With MVS, we obtain for sulfur on the selenium site (site 3 of 3) in ZrMoSe₃Te (P3m1, no. 156) (sublattice concentration 1/12) a mean density of states in a window of roughly ±0.4 eV centred on EF of 0.354 states/eV per atom.

With GGA-PBEsol, we obtain for copper germanium sulfide (Cu₂GeS₃) (Imm2, no. 44) a mean density of states in a window of roughly ±0.4 eV centred on EF of 0.141 states/eV per atom.

Calculations on a neutral silicon monovacancy (5-fold site) in La₂Ir₄CuSi₃ (P-4m2, no. 115) (30-atom supercell) with SOGGA yield a mean density of states in a window of roughly ±0.4 eV centred on EF of 0.484 states/eV per atom.

With GGA-PBEsol, we obtain for neutral aluminum on the magnesium site in Mg₃Y₃PdCuAl (P3, no. 143) (27-atom supercell) a mean density of states in a window of roughly ±0.4 eV centred on EF of 0.702 states/eV per atom.

With r²SCAN, we obtain for Mg₂MnNi₃ (P6₃/mmc, no. 194) a mean density of states in a window of roughly ±0.4 eV centred on EF of 0.562 states/eV per atom, a spin polarization near the Fermi level of 0.67 % and a maximum local spin moment of 3.530 Bohr magnetons.

With HSE, we obtain for a neutral titanium monovacancy (site 1 of 2) in Ti₅TaIr₂ (P-4m2, no. 115) (32-atom supercell) a mean density of states in a window of roughly ±0.4 eV centred on EF of 0.819 states/eV per atom.

Calculations on a neutral yttrium monovacancy (site 1 of 5) in La₃Y₁₂Sc (P4/mmm, no. 123) (32-atom supercell) with HSEsol yield a mean density of states in a window of roughly ±0.4 eV centred on EF of 1.365 states/eV per atom.

With GGA-PBEsol, we obtain for a neutral rhodium monovacancy in SrRhSn (P4/nmm, no. 129) (24-atom supercell) a mean density of states in a window of roughly ±0.4 eV centred on EF of 0.708 states/eV per atom.

With r²SCAN, we obtain for hafnium on the uranium site in UNi₄Zn (F-43m, no. 216) (sublattice concentration 1/4) a mean density of states in a window of roughly ±0.4 eV centred on EF of 0.977 states/eV per atom.

With rev-vdW-DF2, we obtain for lanthanum on the calcium site in CaNbPd₆ (P4/mmm, no. 123) (sublattice concentration 1/4) a mean density of states in a window of roughly ±0.4 eV centred on EF of 0.299 states/eV per atom.

Calculations on Zr₂TiMoSe₈ (C2/m, no. 12) with DFT-LDA yield a mean density of states in a window of roughly ±0.4 eV centred on EF of 0.541 states/eV per atom.

Calculations on ScRhCuSi₂ (I-4m2, no. 119) with DFT-LDA yield a mean density of states in a window of roughly ±0.4 eV centred on EF of 0.580 states/eV per atom.

Calculations on C15 ScIr₂ (Fd-3m, no. 227) with WC yield a mean density of states in a window of roughly ±0.4 eV centred on EF of 0.803 states/eV per atom.

With optPBE-vdW, we obtain for Pb substituting for Ti (14-fold site) in Ti2Ni (Fd-3m) (1 in 16) a mean density of states in a window of roughly ±0.4 eV centred on EF of 1.416 states/eV per atom.

With DFT-LDA, we obtain for Zr₂Ti₃RuN₆ (C2/m, no. 12) a mean density of states in a window of roughly ±0.4 eV centred on EF of 0.590 states/eV per atom.

With BEEF-vdW, we obtain for neutral antimony on the nickel site in LaNiSb₂ (P4/nmm, no. 129) (32-atom supercell) a mean density of states in a window of roughly ±0.4 eV centred on EF of 0.584 states/eV per atom.